Computed values

At the rVV10 level, cubic perovskite HfPbO3 (pressurized to 5 GPa) shows a Poisson's ratio (Hill average) of 0.287, a longitudinal speed of sound in a polycrystal of 5.546 km/s, a transverse speed of sound in a polycrystal of 3.032 km/s and an elastic Debye temperature of 417.2 K.

Measurements on Si (Fd-3m) find a Poisson's ratio of 0.22 (diamond, single crystal), a Knoop hardness of 1150 kgf/mm² (cubic, 298 K), a longitudinal speed of sound of 8.43 km/s (approximate), a transverse speed of sound of 5.35 km/s (298 K, isotropic average from elastic moduli) and a Debye temperature of 640 K. At the PBE level, Si shows a Poisson's ratio (Hill average) of 0.216, a Vickers hardness (empirical estimate) of 9.394 GPa, a longitudinal speed of sound in a polycrystal of 8.681 km/s, a transverse speed of sound in a polycrystal of 5.222 km/s and an elastic Debye temperature of 628.9 K.

At the PBE level, Ti4C3N in Pm-3m, #221 (lattice fixed to that of Hf4C3N) shows a Poisson's ratio (Hill average) of 0.121, a longitudinal speed of sound in a polycrystal of 7.422 km/s, a transverse speed of sound in a polycrystal of 4.872 km/s and an elastic Debye temperature of 687.9 K.

At the PBE level, HfOS in P213 shows a Poisson's ratio (Hill average) of 0.316, a longitudinal speed of sound in a polycrystal of 5.160 km/s, a transverse speed of sound in a polycrystal of 2.676 km/s and an elastic Debye temperature of 357.3 K.